DFT results

[DFT-r2SCAN] Y-Co-In compound YCoIn5 (space group P4/mmm, tetragonal): B_0 = 77 GPa
[DFT-r2SCAN] Ca-Pt-Au compound Ca4Pt3Au (space group P4/mmm, tetragonal): B_0 = 72 GPa
[DFT-r2SCAN] Ca-Mg-Zn compound Ca4MgZn (space group P4/mmm, tetragonal): mean Bader basin volume V_Bader of Ca = 21.2 Å³, mean Bader basin volume V_Bader of Mg = 62.0 Å³, mean Bader basin volume V_Bader of Zn = 49.5 Å³
[DFT-r2SCAN] La-Mg-Al compound La2MgAl7 (space group P-4m2, tetragonal) (remark: metallic, and in good metals electrons carry most of the heat): electronic heat conductivity λ_e at 300 K by the Wiedemann–Franz–Lorenz law = 19 W/(m K), K/μ = 2.05, longitudinal wave velocity = 5.49 km/s, transverse speed of sound = 2.98 km/s, average sound velocity = 3.33 km/s, T_D = 355 K, minimum phonon thermal conductivity = 0.82 W/(m K)
[DFT-r2SCAN] K8Rh3O8 (potassium rhodium oxide) (space group C2/m, monoclinic): net spin moment = 0.05 Bohr magnetons per atom
[DFT-r2SCAN] Cu-Ag-Au compound Cu5AgAu6 (space group Immm, orthorhombic): R(450 nm) = 49 %, R(550 nm) = 63 %, R(633 nm) = 72 %, R(650 nm) = 76 %
[DFT-r2SCAN] Y-Pd-Au compound Y3Pd2Au (space group P4/mmm, tetragonal): E_form = -0.89 eV atom⁻¹
[DFT-r2SCAN] BiMoO4F (space group C2/m): average net Bader charge per Bi atom = 2.21 e, average net Bader charge per Mo atom = 2.75 e, average net Bader charge per O atom = -1.05 e, average net Bader charge per F atom = -0.75 e
[DFT-r2SCAN] Sc8CP3Se3 (space group R-3m, rhombohedral): 3d orbital population per Sc atom (occupied states) = 1.9, barycentre of the filled part of the Sc 3d band referenced to the Fermi energy = -2.88 eV, 2p orbital population per C atom (occupied states) = 3.5, barycentre of the filled part of the C 2p band referenced to the Fermi energy = -2.64 eV, 3p orbital population per P atom (occupied states) = 4.1, barycentre of the filled part of the P 3p band referenced to the Fermi energy = -3.41 eV
[DFT-r2SCAN] Cd3InCr8S16 (space group R3m): Fermi-level density of states = 0.26 per eV per atom
[r²SCAN+rVV10] SrRhGe (strontium rhodium germanide) (space group P4/nmm, tetragonal) (remark: metallic, and in good metals electrons carry most of the heat): K/μ = 1.24, longitudinal wave velocity = 3.57 km/s, transverse speed of sound = 2.23 km/s, average sound velocity = 2.46 km/s, T_D = 251 K, minimum phonon thermal conductivity = 0.53 W/(m K)
[r²SCAN+rVV10] HgAl2Cl8 (mercury aluminum chloride) (space group C2/c, monoclinic): energy above hull (E_hull) = 31 meV per atom, atomisation energy per atom = 3.25 eV atom⁻¹, mass density = 3.09 g/cc, DFT+SOC formation energy = -1.546 eV atom⁻¹